Simulation summary

According to r2SCAN+rVV10, against HSE06's band edges, an Al-for-Ti substitution in Ti$_3$O$_7$H$_2$ in Cm, #8 has a donor ionization energy ΔE$_D$ from the conduction band edge of 3.57 eV.